| crystal | space group | system | theory | remark | result |
|---|---|---|---|---|---|
| hydroxylated (-111) surface of monoclinic ZrO2 with 4.5 bridging OH groups per nm² | - | band of the Hf-O stretch of OH bonded to Hf and Zr (mixed with the bend of OH bonded to Hf and Zr; Hf-O stretch of O bonded to Hf and two Zr; one mode per cell) at the reacting site after the step O-H* + HfCl4 → O-HfCl3* + HCl, A_cell = 1.3 nm² | r2SCAN+rVV10 | such values missed their lab check in r2SCAN+rVV10; the product may have lower forms; less sure, as it couples to atoms that were held | harmonic vibrational frequency 597 1/cm |
| hydroxylated α-Al2O3(0001), with 15.3 bridging OH per nm² | - | band of the symmetric C-H stretch of CH3 bonded to Si (2 modes per cell) at the reacting site before the step O-H* + O-SiMe2(NMe2)* → (O)2SiMe2* + HNMe2 (earlier: SiMe2(NMe2)2 binds at O-H and loses NMe2 as HNMe2), 1.4 nm² cell | rev-vdW-DF2 | such values missed their lab check in r2SCAN+rVV10 | intensity-weighted mean harmonic frequency 2927 1/cm |
| Si(100)-(2×1), with one NH2 and one H on each dimer, and every NH2 on the same side of the row | - | band of the Hf-N stretch of N bonded to two C and Hf (mixed with the rock of CH3 bonded to C; rock of CH3 bonded to N; the higher in wavenumber of 2 such; 2 modes per cell) at the reacting site after the step N-H* + Hf(NEtMe)4 → N-Hf(NEtMe)3* + HNEtMe, 1.2 nm² cell | PBEsol | the product may have lower forms | intensity-weighted mean harmonic frequency 545 1/cm |
| fluorinated wurtzite ZnO(10-10), with 11.9 F per nm² | - | band of the symmetric Zn-F stretch of F bonded to two Zn (4 modes per cell), A_cell = 1.3 nm² | r2SCAN+rVV10 | such values missed their lab check in r2SCAN+rVV10 | intensity-weighted mean harmonic frequency 439 1/cm |
| α-cristobalite SiO2(101) surface with 4.9 single silanol groups per nm² | - | band of the antisymmetric C-H stretch of CH3 bonded to N (the lower in wavenumber of 2 such; 5 modes per cell) at the reacting site after the step O-SiMe3* + ZrCp(NMe2)3 → O-Zr(C5H5)(NMe2)2* + SiMe3(NMe2) (earlier: SiMe3(NMe2) binds at O-H and loses NMe2 as HNMe2), A_cell = 1.6 nm² | r2SCAN+rVV10 | such values missed their lab check in r2SCAN+rVV10; the product may have lower forms | intensity-weighted mean harmonic frequency 2993 1/cm; anharmonic frequency (Morse estimate) 2859 1/cm; harmonic frequency with H replaced by D 2217 1/cm |
| uncovered (110) face of tungsten | - | gain peak (mostly the symmetric C-H stretch of CH3 bonded to C) in the infrared difference spectrum (after less before, reacting groups only, field normal to the surface, 20 cm-1 line width) of the step EtSH → SEt* + H* (EtSH dissociates at a bond to H), A_cell = 1.1 nm² | r2SCAN+rVV10 | such values missed their lab check in r2SCAN+rVV10; the product may have lower forms | harmonic vibrational frequency 3012 1/cm |
| uncovered (0001) face of ruthenium | - | band of the Si-C stretch of CH3 bonded to Si (one mode per cell) at the reacting site before the step Cl* + SiMe3* → SiMe3Cl (earlier: SiMe3Cl dissociates at its bond to Cl), A_cell = 1.0 nm² | PBEsol | such values missed their lab check in r2SCAN+rVV10 | harmonic vibrational frequency 656 1/cm |
| alpha-quartz GeO2 | P3121 | interstitial H next to interstitial H, charge 0, C2 symmetry, local vibrational mode: the 3rd highest of 5, a rattling of H2 mixed with its rotation, which is far from harmonic, in a phonon gap | RPBE at r2SCAN's lattice | its lab check passed, but had no case like this | harmonic frequency 707 1/cm |
| CuAu-type GaInAs2 | - | Si substituting for Ga, In and Ga in alternate (001) planes (the real alloy is mostly random), charge +1, D2d symmetry, local vibrational mode: the 2nd highest of 2 | PBEsol at r2SCAN's lattice | - | harmonic mode frequency ω (64-site supercell, Brillouin zone sampled at one point) 338 1/cm |
| hydroxylated anatase TiO2(001), with 4.7 terminal OH per nm² | - | band of the O-H stretch of weakly hydrogen-bonded OH bonded to Ti (2 modes per cell), 1.3 nm² cell | rev-vdW-DF2 | such values missed their lab check in r2SCAN+rVV10; the real surface's full reconstruction is left out | intensity-weighted mean harmonic frequency 3422 1/cm |
| TiN(111), with a full layer of O in the places of the next N, and H on one O in three | - | band of the symmetric C-H stretch of CH3 bonded to Si (3 modes per cell) at the reacting site after the step O-H* + SiMe3(NMe2) → O-SiMe3* + HNMe2, 0.9 nm² cell | rev-vdW-DF2 | such values missed their lab check in r2SCAN+rVV10; an idealized termination; the product may have lower forms | intensity-weighted mean harmonic frequency 2934 1/cm |
| pristine m-HfO2(-111) surface | - | band of the symmetric C-H stretch of CH3 bonded to Si (the higher in wavenumber of 2 such; 2 modes per cell) at the reacting site after the step SiMe3Cl → SiMe3* + Cl*, A_cell = 1.3 nm² | rev-vdW-DF2 | such values missed their lab check in r2SCAN+rVV10; the product may have lower forms | intensity-weighted mean harmonic frequency 2936 1/cm |